Calculated properties

According to DFT-r2SCAN, tetragonal Sr2Pt7AlP3 (space group I-4m2, no. 119) has a colour parameter L* of 77, an a* (CIELAB colour) of 1, a colour coordinate b* of 6 and a chroma C* of 6.
At the DFT-r2SCAN level, tetragonal Ti2N2F (space group I4/mmm, no. 139) shows a colour parameter L* of 48, an a* (CIELAB colour) of 5, a colour coordinate b* of -3 and a chroma C* of 6.
According to DFT-r2SCAN, hexagonal Sc2WAl3 (space group P63/mmc, no. 194) has a colour parameter L* of 78, an a* (CIELAB colour) of 1, a colour coordinate b* of -2 and a chroma C* of 2.
According to DFT-r2SCAN, rhombohedral CaNi12P6 (space group R-3m, no. 166) has a colour parameter L* of 72, an a* (CIELAB colour) of 3, a colour coordinate b* of 2 and a chroma C* of 3.
At the DFT-r2SCAN level, TiZn3Ga3 (space group R-3m) shows a colour parameter L* of 79, an a* (CIELAB colour) of -1, a colour coordinate b* of -1 and a chroma C* of 1.
At the DFT-r2SCAN level, LaZr2Pd9 (space group P4/mmm) shows a colour parameter L* of 82, an a* (CIELAB colour) of -3, a colour coordinate b* of 0.00 and a chroma C* of 3.
At the DFT-r2SCAN level, orthorhombic Sc4AuGeC (space group Cmcm, no. 63) shows a colour parameter L* of 76, an a* (CIELAB colour) of -5, a colour coordinate b* of 6 and a chroma C* of 8.
According to DFT-r2SCAN, trigonal Sc2Pd4Sn3 (space group P-3m1, no. 164) has a colour parameter L* of 74, an a* (CIELAB colour) of 5, a colour coordinate b* of 7 and a chroma C* of 9.
According to DFT-r2SCAN, La2MgIn8 (space group P4/mmm) has a colour parameter L* of 88, an a* (CIELAB colour) of -1, a colour coordinate b* of 5 and a chroma C* of 5.
According to DFT-r2SCAN, tetragonal NbPd6Ga (space group P4/mmm, no. 123) has a colour parameter L* of 84, an a* (CIELAB colour) of -5, a colour coordinate b* of 0.00 and a chroma C* of 5.
According to DFT-r2SCAN, tetragonal SrCu4Al2 (space group I4/mcm, no. 140) has a colour parameter L* of 74, an a* (CIELAB colour) of 3, a colour coordinate b* of -2 and a chroma C* of 4.
At the DFT-r2SCAN level, hexagonal MgTi4SnC2 (space group P-6m2, no. 187) shows a colour parameter L* of 74, an a* (CIELAB colour) of 3, a colour coordinate b* of 7 and a chroma C* of 7.
According to r2SCAN+rVV10, B2 PbTe has a colour parameter L* of 83, an a* (CIELAB colour) of -2, a colour coordinate b* of 1 and a chroma C* of 2.
According to DFT-r2SCAN, orthorhombic CaLaIr2Al (space group Imm2, no. 44) has a colour parameter L* of 73, an a* (CIELAB colour) of 3, a colour coordinate b* of 2 and a chroma C* of 4.
According to DFT-r2SCAN, BaRu2In9 (space group P6/mmm) has a colour parameter L* of 81, an a* (CIELAB colour) of -3, a colour coordinate b* of 2 and a chroma C* of 4.
According to r2SCAN+rVV10, monoclinic Nb2MoTe6 (space group C2/m, no. 12) has a colour parameter L* of 71, an a* (CIELAB colour) of -2, a colour coordinate b* of 1 and a chroma C* of 2.